Computed values

Q: What does hybrid DFT (HSE06) give for Pd2InTe in P-6m2?
A: The elastic constant C13 is 89.16 GPa, the elastic constant C33 is 136.4 GPa, the elastic constant C44 is 55.99 GPa, the Hill-averaged Poisson ratio is 0.368, the longitudinal acoustic velocity (polycrystalline average) is 4.003 km/s and the isotropic aggregate VS is 1.827 km/s.

Task: estimate the MEAM (force field) result for V3Co in Pm-3n (uniaxial strain ∥ [001]: -2%).
Answer: V/N 12.8 A^3/atom

Q: What does HSE06+D3 give for C4H8N2O2Te in P-1?
A: The density ρ is 2.261 g/cm3, the average nearest-neighbor distance is 1.181 angstrom, the lattice constant a is 6.092 angstrom, the b is 7.229 angstrom, the c-axis length is 8.715 angstrom and the mean bond length between the Te site and its 2 nearest neighbours is 2.110 angstrom.

Q: What does DFT-PBEsol give for SrYF5 in Immm?
A: The formation energy from the elements is -3.96 eV/atom.

Q: What does rev-vdW-DF2 give for SeO3 in P-421c (at 6 GPa)?
A: The computed Eg is 2.03 eV.

Task: estimate the r²SCAN+rVV10+SOC result for NbS in P-6m2 (-2% biaxial strain in the (10-10) plane).
Answer: computed Eg 0.00 eV

Q: What does DFT (r2SCAN) give for RhCu3Al4 in P4/mmm?
A: The formation energy from the elements is -0.45 eV/atom.

Q: What does SCAN give for TiMoSiC3 in P3m1 (remark: doubtful: it includes the strain energy of another functional's geometry)?
A: The formation energy from the elements is 0.03 eV/atom.

Q: What does HSE06+D3(BJ) give for As2SSe2 in R-3m (at 4 GPa)?
A: The computed Eg is 0.39 eV.
In experiments on As2SSe2 (amorphous) at ambient pressure, the optical gap is 1.62 eV (298 K, photon energy where absorption coefficient is about 8 cm-1, optical transmission).

Task: estimate the hybrid DFT (HSE06) result for Sn5SSe3Te in I4mm (-2% uniaxial strain along [001]).
Answer: lattice constant a 4.282 angstrom, c-axis length 30.07 angstrom, density ρ 5.964 g/cm3, average nearest-neighbor distance 2.824 angstrom, smallest first-neighbour distance of tellurium 3.018 angstrom and longest Te–X distance (X = first-shell neighbor) 3.224 angstrom

Q: What does DFT (LDA) give for ZrPt2SSe5 in P3m1 (remark: doubtful: it includes the strain energy of another functional's geometry)?
A: The formation energy from the elements is -0.72 eV/atom.

Task: estimate the DFT-PBEsol result for Co5B2 in Cmmm.
Answer: formation energy from the elements -0.14 eV/atom

Task: estimate the DFT (r2SCAN) result for Sr2Zn3Al5 in P-4m2 (+3% biaxial strain in the (110) plane).
Answer: computed Eg 0.00 eV

Q: What does PET-OMat-S (machine-learned potential) give for NbMo2Si3C6 in P3m1 (remark: without LO-TO splitting)?
A: The highest Γ-point phonon frequency is 752 1/cm.

Q: What does DFT-PBEsol give for Hf4Ru3Zn in P4/mmm (at the lattice parameters of Hf4Fe3Zn)?
A: The average DOS within approximately ±0.2 eV of the Fermi level is 0.253 states/eV per atom, the isotropic shear modulus μ (Hill approximation) is 111.0 GPa, the Hill Young's modulus EH is 290.1 GPa, the elastic constant C11 is 433.8 GPa, the elastic constant C12 is 171.1 GPa and the elastic constant C13 is 178.1 GPa.

Task: estimate the SevenNet-0 (machine-learned potential) result for CuInSbS4 in Imma.
Answer: K0 63 GPa

Q: What does DFT (r2SCAN) give for NbCo in R-3m?
A: The formation energy from the elements is 0.29 eV/atom.

Task: estimate the hybrid DFT (HSE06) result for TiWInC in P6_3mc.
Answer: V/N 14.4 A^3/atom

Q: What does DFT (r2SCAN) give for BiSbSe3 in Cm?
A: The V/N is 31.0 A^3/atom.

Q: What does PBEsol+DMFT give for VMnFeZn in F-43m?
A: The maximum long-time d-shell magnetic moment in the paramagnetic phase is 1.504 μ_B, the largest unscreened (instantaneous) d-shell local moment is 2.403 μ_B and the m*/m_band is 2.335.

Q: What does DFT-PBEsol give for RuTi2O6 in P312?
A: The computed Eg is 0.00 eV.

Task: estimate the DFT (LDA) result for a two-dimensional crystal of FeCoPI (under an in-plane biaxial strain of +2%).
Answer: average DOS within approximately ±0.2 eV of the Fermi level 0.598 states/eV per atom

Q: What does DFT (r2SCAN) give for Ge3Si3C4 in Imm2?
A: The computed Eg is 0.00 eV.

Task: estimate the DFT-PBEsol result for FeCoB2 in Amm2 ((100) in-plane biaxial strain of +3%, no out-of-plane cell relaxation) (remark: doubtful: a reported test of magnetic order or of stability may not show what is said of it).
Answer: magnetic moment 0.23 μ_B/atom